Compound  Symmetry  Method  Result
yttrium titanium oxide (YTi$_3$O$_6$)  R3  SevenNet-l3i5 (machine-learned potential)  shear modulus (Hill average) 45.42 GPa; Young's modulus (Hill average) 125.1 GPa; highest zone-centre vibration of the computed cell 484.2 cm⁻¹; energy of mixing from Y2O3 and Ti2O3 in the R-3c structure 62.02 meV/atom; Poisson's ratio (Hill average) 0.377; longitudinal speed of sound in a polycrystal 6.970 km/s
Zr$_2$CN  P4/mmm  PET-OMAD-S (machine-learned potential)  shear modulus (Hill average) 152.6 GPa; Young's modulus (Hill average) 375.1 GPa; energy of mixing from ZrN and ZrC in the Fm-3m structure -58.72 meV/atom
NiAgCu$_2$ intermetallic  P-3m1  MACE-MPA-0 (machine-learned potential)  shear modulus (Hill average) 40.39 GPa; Young's modulus (Hill average) 108.7 GPa; elastic constant C11 184.2 GPa; elastic constant C12 108.6 GPa; elastic constant C13 70.45 GPa; elastic constant C33 195.2 GPa
Sr3ZrNb2O9  P-3m1  SevenNet-l3i5 (machine-learned potential)  shear modulus (Hill average) 64.62 GPa; Young's modulus (Hill average) 171.5 GPa; highest zone-centre vibration of the computed cell 728.8 cm⁻¹; Poisson's ratio (Hill average) 0.327; longitudinal speed of sound in a polycrystal 6.821 km/s; transverse speed of sound in a polycrystal 3.460 km/s
copper indium aluminum oxide (Cu$_2$InAlO$_4$)  C2/m  DFT-PBE  shear modulus (Hill average) 52.37 GPa; Young's modulus (Hill average) 139.8 GPa; Poisson's ratio (Hill average) 0.335; longitudinal speed of sound in a polycrystal 6.116 km/s; transverse speed of sound in a polycrystal 3.049 km/s
manganese ruthenium phosphide (MnRuP$_2$)  P2$_1$/m  PET-OMat-S (machine-learned potential)  shear modulus (Hill average) 108.0 GPa; Young's modulus (Hill average) 273.2 GPa; Poisson's ratio (Hill average) 0.265; longitudinal speed of sound in a polycrystal 6.821 km/s; transverse speed of sound in a polycrystal 3.860 km/s; elastic Debye temperature 551.0 K
Cd4Mg3HgS4Se4  P3m1  PET-OMat-S (machine-learned potential)  shear modulus (Hill average) 16.15 GPa; Young's modulus (Hill average) 43.62 GPa; elastic constant C11 71.30 GPa; elastic constant C12 40.17 GPa; elastic constant C13 34.18 GPa; elastic constant C33 78.25 GPa
Ga4SbAs3  P-43m  PET-MAD-S 1.6 (machine-learned potential)  shear modulus (Hill average) 38.05 GPa; Young's modulus (Hill average) 94.00 GPa; energy of mixing from GaSb and GaAs in the F-43m structure 21.42 meV/atom; Poisson's ratio (Hill average) 0.235; Vickers hardness (empirical estimate) 5.745 GPa; longitudinal speed of sound in a polycrystal 4.535 km/s
WAsBr  P6$_3$mc  PET-MAD-S 1.6+D3(BJ) (machine-learned potential)  shear modulus (Hill average) 22.29 GPa; Young's modulus (Hill average) 58.20 GPa; elastic constant C11 158.8 GPa; elastic constant C12 51.42 GPa; elastic constant C13 17.16 GPa; elastic constant C33 48.08 GPa
AgRbCsSbCl$_6$  F-43m  PET-OMAD-S+D3(BJ) (machine-learned potential)  shear modulus (Hill average) 11.49 GPa; Young's modulus (Hill average) 30.87 GPa; highest zone-centre vibration of the computed cell 286.2 cm⁻¹; Poisson's ratio (Hill average) 0.344; longitudinal speed of sound in a polycrystal 3.522 km/s; transverse speed of sound in a polycrystal 1.719 km/s
MnSnSb2O8  C2/m  PET-OMat-S (machine-learned potential)  shear modulus (Hill average) 25.13 GPa; Young's modulus (Hill average) 64.23 GPa; highest zone-centre vibration of the computed cell 774.5 cm⁻¹
In3Ga3As2P4  Cm  GFN1-xTB (tight binding)  shear modulus (Hill average) 28.56 GPa; Young's modulus (Hill average) 75.01 GPa; highest zone-centre vibration of the computed cell 359.6 cm⁻¹